| formula | symmetry | case | theory | magnetic moment per atom [μ_B/atom] |
|---|---|---|---|---|
| Ni2RhCr | F222 | +1.2% equibiaxial strain in (001) | LAK | 0.31 |
| NiCo2Fe5 | Cmm2 | uniaxially strained by +1% along [100] | r²SCAN | 2.21 |
| Ga2Al2Co2Mn | F222 | - | LDA (VWN) | 0.19 |
| Mn6CoFe5 | Immm | - | r²SCAN | 3.20 |
| GdNaO2 | R-3m | - | r²SCAN | 1.75 |
| Co2MnB4 | Immm | parallel spins | HISS | 0.58 |
| GaLi5Mn2 | Pbam | - | PBEsol | 0.00 |
| Mn4HfSc5 | P4/mmm | - | MGGAC | 1.37 |
| Co2O3 | Ia-3 | fixed Mn2O3 cell | PBEsol+SOC | 0.60 |
| Ga2Co4Y2La | C2/m | - | r²SCAN | 0.57 |
| ZrMn2Pd9 | P4/mmm | +1.2% uniaxial strain along [100] | PBEsol | 0.71 |
| Rh2Eu | Fd-3m | under biaxial strain of -3.6% in the (001) plane, other dimensions fixed | HSE06 | 2.05 |
| Mn6CN2 | P-31m | P = 10 GPa | rev-vdW-DF2+SOC | 1.05 |
| PuPd2Si2 | I4/mmm | +1.6% biaxial strain in the (110) plane | r²SCAN | 0.00 |
| Co5Ir2Ag3 | P3m1 | - | v2-sregTM | 0.92 |
| Fe4GdBaO7 | I-4 | - | r²SCAN | 1.85 |
| Ni2FeAl | Fm-3m | - | TM | 0.84 |
| AgFe8 | I4/mmm | - | r²SCAN | 2.38 |
| MnIr | P4/mmm | shear strain of +1.2% between the [110] and [001] directions | WC | 0.00 |
| MoCs2I6 | P-3m1 | fixed Cs2UI6 cell | HSE06 | 0.22 |
| Cr5CuSe8 | F-43m | - | r2SCAN-L | 1.07 |
| MnPd6Fe | P4/mmm | - | OFR2 | 1.11 |
| Ni3MnSc2 | Cmmm | uniaxially strained by +1.6% along [001] | MGGAC | 0.83 |
| IrCo5 | P4/mmm | -0.5% equibiaxial strain in (001) | OFR2 | 1.36 |